According to r2SCAN, the interface between Ta₀.₆Ti₀.₄O₂.₃ and InGaAs₂ (remark: a learned potential made the glass; this method failed its lab check) has a density of the insulating layer of 5.520 g/cm³ and a gate dielectric optical permittivity ε_opt of 4.055.
According to r2SCAN, the interface between Si₀.₁Hf₀.₉O₂ and GaN (remark: a learned potential made the glass) has a density of the insulating layer of 8.129 g/cm³ and a gate dielectric optical permittivity ε_opt of 3.819.
At the r2SCAN level, the interface between Al₀.₅Ga₀.₅O₁.₀₉N₀.₂₇ and 4H-SiC (remark: a learned potential made the glass) shows a density of the insulating layer of 3.874 g/cm³ and a gate dielectric optical permittivity ε_opt of 3.257.
At the r2SCAN level, amorphous Si0.7Sr0.3O1.7 on 4H-SiC (remark: a learned potential made the glass) shows a density of the insulating layer of 2.895 g/cm³ and a gate dielectric optical permittivity ε_opt of 2.362.
At the r2SCAN level, amorphous Al2Mg2O5 on monolayer MoSe2 (remark: a learned potential made the glass; this method failed its lab check) shows a density of the insulating layer of 2.834 g/cm³ and a gate dielectric optical permittivity ε_opt of 2.681.
According to r2SCAN, amorphous Ge0.5Hf0.5O1.45N0.36 on GaN (remark: a learned potential made the glass) has a density of the insulating layer of 6.489 g/cm³ and a gate dielectric optical permittivity ε_opt of 3.763.
According to r2SCAN, amorphous Sm0.6Hf0.4O1.7 on 4H-SiC (remark: a learned potential made the glass) has a density of the insulating layer of 7.897 g/cm³ and a gate dielectric optical permittivity ε_opt of 4.033.
According to r2SCAN, the interface between Hf₀.₄Zr₀.₆O₂ and SiGe (remark: a learned potential made the glass; this method failed its lab check) has a density of the insulating layer of 6.857 g/cm³ and a gate dielectric optical permittivity ε_opt of 4.459.
At the r2SCAN level, the interface between Ca₀.₇Ti₀.₃O₁.₃ and GaN (remark: a learned potential made the glass) shows a density of the insulating layer of 2.916 g/cm³ and a gate dielectric optical permittivity ε_opt of 3.285.
According to r2SCAN, the interface between Nd₀.₉Al₀.₁O₁.₅ and GaN (remark: a learned potential made the glass) has a density of the insulating layer of 6.388 g/cm³ and a gate dielectric optical permittivity ε_opt of 4.019.
At the r2SCAN level, the interface between La₀.₈Hf₀.₂O₁.₃₇N₀.₁₅ and 4H-SiC (remark: a learned potential made the glass) shows a density of the insulating layer of 6.724 g/cm³ and a gate dielectric optical permittivity ε_opt of 4.479.
At the r2SCAN level, amorphous Y0.6Zr0.4O1.7 on GaN (remark: a learned potential made the glass) shows a density of the insulating layer of 5.171 g/cm³ and a gate dielectric optical permittivity ε_opt of 4.077.
According to r2SCAN, the interface between Si₀.₃Zr₀.₇O₂ and GaN (remark: a learned potential made the glass) has a density of the insulating layer of 4.330 g/cm³ and a gate dielectric optical permittivity ε_opt of 3.728.
According to r2SCAN, the interface between MgN₀.₁O₀.₈₆ and Si (remark: a learned potential made the glass; this method failed its lab check) has a density of the insulating layer of 2.930 g/cm³ and a gate dielectric optical permittivity ε_opt of 3.139.
At the r2SCAN level, the interface between B₀.₉Hf₀.₁O₀.₉₄N₀.₄ and 4H-SiC (remark: a learned potential made the glass) shows a density of the insulating layer of 2.717 g/cm³ and a gate dielectric optical permittivity ε_opt of 2.616.
According to r2SCAN, the interface between Si₀.₄Ti₀.₆O₂ and 4H-SiC (remark: a learned potential made the glass) has a density of the insulating layer of 2.701 g/cm³ and a gate dielectric optical permittivity ε_opt of 3.243.
According to r2SCAN, the interface between Be₀.₅Lu₀.₅O₁.₀₇N₀.₁₂ and GaN (remark: a learned potential made the glass) has a density of the insulating layer of 7.385 g/cm³ and a gate dielectric optical permittivity ε_opt of 3.603.
At the r2SCAN level, the interface between Ta₀.₈Si₀.₂O₁.₄₆N₀.₆₃ and Si (remark: a learned potential made the glass; this method failed its lab check) shows a density of the insulating layer of 6.571 g/cm³ and a gate dielectric optical permittivity ε_opt of 4.397.
According to r2SCAN, the interface between Zn₀.₇Ti₀.₃O₁.₃ and GaN (remark: a learned potential made the glass) has a density of the insulating layer of 4.759 g/cm³ and a gate dielectric optical permittivity ε_opt of 4.250.
At the r2SCAN level, the interface between SrTiO₃ and monolayer WS₂ (remark: a learned potential made the glass; this method failed its lab check) shows a density of the insulating layer of 3.831 g/cm³ and a gate dielectric optical permittivity ε_opt of 3.481.
At the r2SCAN level, the interface between Al₀.₆Ta₀.₄O₁.₉ and Ge (remark: a learned potential made the glass; this method failed its lab check) shows a density of the insulating layer of 4.990 g/cm³ and a gate dielectric optical permittivity ε_opt of 3.123.
According to r2SCAN, amorphous Ta0.7Zr0.3O2.35 on GaN (remark: a learned potential made the glass) has a density of the insulating layer of 6.533 g/cm³ and a gate dielectric optical permittivity ε_opt of 4.086.
According to r2SCAN, the interface between Sc₀.₇Zr₀.₃O₁.₆₅ and GaN (remark: a learned potential made the glass) has a density of the insulating layer of 4.135 g/cm³ and a gate dielectric optical permittivity ε_opt of 4.194.
According to r2SCAN, the interface between La₀.₉Ti₀.₁O₁.₅₅ and GaN (remark: a learned potential made the glass) has a density of the insulating layer of 6.003 g/cm³ and a gate dielectric optical permittivity ε_opt of 4.311.